Computed values

Task: estimate the r2SCAN+rVV10 with HSE06 band edges result for a Mn-for-Ge substitution in cristobalite-like GeSe2 [I-42d, #122] (remark: this method missed its lab check on levels).
Answer: ZPL for capture of a valence-band hole (initial charge state -2) 1.56 eV, relaxation energy for hole capture in charge state -2 0.24 eV, mean energy of the phonons coupled to hole capture by a centre of charge -2 24 meV, lower bound on the Huang–Rhys factor S for hole capture in charge state -2 9.8, classical NMP hole-capture barrier (initial charge state -2) 1.86 eV and emission linewidth at 300 K for hole capture by the -2 charge state 0.27 eV

Task: estimate the DD-RSH-CAM result for a Pd-for-Mg substitution in Zn7MgSe8 [F-43m, #216] (alloy with an ordered atomic arrangement).
Answer: ZPL for capture of a valence-band hole (initial charge state -1) 1.67 eV, relaxation energy for hole capture in charge state -1 0.27 eV, mean energy of the phonons coupled to hole capture by a centre of charge -1 24 meV, lower bound on the Huang–Rhys factor S for hole capture in charge state -1 11.4, classical NMP hole-capture barrier (initial charge state -1) 1.78 eV and emission peak energy for radiative hole capture in charge state -1 1.39 eV

Q: What does DFT-HSE06 give for an interstitial Mn atom in CuAu-I AlGaAs2 (alloy with an ordered atomic arrangement) (remark: a lower state may be missing; this method missed its lab check on levels)?
A: The ZPL for capture of a valence-band hole (initial charge state +1) is 1.24 eV, the relaxation energy for hole capture in charge state +1 is 0.66 eV, the mean energy of the phonons coupled to hole capture by a centre of charge +1 is 23 meV, the lower bound on the Huang–Rhys factor S for hole capture in charge state +1 is 29.2, the classical NMP hole-capture barrier (initial charge state +1) is 0.13 eV and the emission peak energy for radiative hole capture in charge state +1 is 0.58 eV.

Q: What does DFT-HSE06 give for a Re-for-Al substitution in Al3InP4 [P-43m, #215] (alloy with an ordered atomic arrangement)?
A: The E_ZPL (electron capture, initial charge +1) is 1.47 eV, the E_rel (e⁻ capture at q = +1) is 0.11 eV, the PL peak position for radiative electron capture by the +1 charge state is 1.36 eV and the emission FWHM at 300 K for electron capture in charge state +1 is 0.18 eV.

Task: estimate the DFT-HSE06 result for an interstitial Cl atom in AlInP2 [P-4m2, #115] (remark: a lower state may be missing; a charge may not be stable; this method missed its lab check on levels).
Answer: ZPL for capture of a valence-band hole (initial charge state -1) 1.36 eV and relaxation energy for hole capture in charge state -1 1.15 eV

Task: estimate the DD-RSH-CAM result for a Sr-for-Al substitution in Al3InAs4 [P-43m, #215] (alloy with an ordered atomic arrangement) (remark: this method missed its lab check on levels).
Answer: E_ZPL (electron capture, initial charge 0) 1.70 eV, E_rel (e⁻ capture at q = 0) 0.19 eV, average phonon energy ⟨ħω⟩ for electron trapping at a defect of charge 0 26 meV, classical ΔEb for nonradiative electron capture at charge 0 2.95 eV, PL peak position for radiative electron capture by the 0 charge state 1.51 eV and emission FWHM at 300 K for electron capture in charge state 0 0.24 eV

Task: estimate the r2SCAN with HSE06 band edges result for a Ti-for-Al substitution in luzonite AlGa3As4 (alloy with an ordered atomic arrangement) (remark: this method missed its lab check on levels).
Answer: E_ZPL (electron capture, initial charge +1) 0.98 eV, E_rel (e⁻ capture at q = +1) 0.10 eV and emission FWHM at 300 K for electron capture in charge state +1 0.17 eV

Q: What does DD-RSH-CAM give for Ag on B's site in zinc-blende BP [F-43m]?
A: The ZPL for capture of a valence-band hole (initial charge state -1) is 1.12 eV, the relaxation energy for hole capture in charge state -1 is 0.10 eV, the mean energy of the phonons coupled to hole capture by a centre of charge -1 is 86 meV, the lower bound on the Huang–Rhys factor S for hole capture in charge state -1 is 1.1, the classical NMP hole-capture barrier (initial charge state -1) is 2.73 eV and the emission peak energy for radiative hole capture in charge state -1 is 1.02 eV.

Q: What does DD-RSH-CAM give for interstitial Pd in rhombohedral BaTiO3 [R3m] (remark: a lower state may be missing; a charge may not be stable; this method missed its lab check on levels)?
A: The ZPL for capture of a valence-band hole (initial charge state +1) is 3.54 eV, the relaxation energy for hole capture in charge state +1 is 1.62 eV, the mean energy of the phonons coupled to hole capture by a centre of charge +1 is 61 meV, the classical NMP hole-capture barrier (initial charge state +1) is 0.57 eV, the emission peak energy for radiative hole capture in charge state +1 is 1.92 eV and the emission linewidth at 300 K for hole capture by the +1 charge state is 0.81 eV.

Task: estimate the r2SCAN with HSE06 band edges result for a S-for-O substitution in zircon (ZrSiO4).
Answer: E_ZPL (electron capture, initial charge +2) 4.70 eV, E_rel (e⁻ capture at q = +2) 2.69 eV, average phonon energy ⟨ħω⟩ for electron trapping at a defect of charge +2 59 meV, lower bound on the Huang–Rhys factor S for electron capture in charge state +2 45.4, classical ΔEb for nonradiative electron capture at charge +2 0.37 eV and emission FWHM at 300 K for electron capture in charge state +2 1.04 eV

Q: What does DD-RSH-CAM give for a Ta-for-Ga substitution in AlGa3P4 [P-43m, #215] (alloy with an ordered atomic arrangement)?
A: The E_ZPL (electron capture, initial charge +1) is 1.33 eV, the E_rel (e⁻ capture at q = +1) is 0.12 eV, the PL peak position for radiative electron capture by the +1 charge state is 1.20 eV and the emission FWHM at 300 K for electron capture in charge state +1 is 0.19 eV.

Q: What does DFT-HSE06 give for Mo on Sb's site in stibnite Sb2S3 [Pnma] (on the 4c site with 5 S neighbours at a mean 2.70 Å) (remark: a charge may not be stable)?
A: The E_ZPL (electron capture, initial charge +1) is 1.19 eV, the E_rel (e⁻ capture at q = +1) is 0.33 eV, the average phonon energy ⟨ħω⟩ for electron trapping at a defect of charge +1 is 33 meV, the lower bound on the Huang–Rhys factor S for electron capture in charge state +1 is 10.0, the classical ΔEb for nonradiative electron capture at charge +1 is 0.58 eV and the PL peak position for radiative electron capture by the +1 charge state is 0.87 eV.

Q: What does r2SCAN+rVV10 with HSE06 band edges give for an interstitial Pd atom in Ge4Se3S [P-1, #2] (alloy with an ordered atomic arrangement) (remark: a lower state may be missing)?
A: The E_ZPL (electron capture, initial charge +2) is 1.18 eV, the E_rel (e⁻ capture at q = +2) is 0.13 eV and the emission FWHM at 300 K for electron capture in charge state +2 is 0.20 eV.

Task: estimate the DD-RSH-CAM result for an Ir-for-Y substitution in rhombohedral YOF.
Answer: E_ZPL (electron capture, initial charge 0) 4.27 eV, E_rel (e⁻ capture at q = 0) 1.31 eV, average phonon energy ⟨ħω⟩ for electron trapping at a defect of charge 0 79 meV, lower bound on the Huang–Rhys factor S for electron capture in charge state 0 16.6, classical ΔEb for nonradiative electron capture at charge 0 1.68 eV and PL peak position for radiative electron capture by the 0 charge state 2.96 eV

Task: estimate the DFT-HSE06 result for Au on In's site in In3AlAs4 [P-43m] (an ordered alloy).
Answer: ZPL for capture of a valence-band hole (initial charge state -1) 0.55 eV, relaxation energy for hole capture in charge state -1 0.10 eV, emission peak energy for radiative hole capture in charge state -1 0.45 eV and emission linewidth at 300 K for hole capture by the -1 charge state 0.17 eV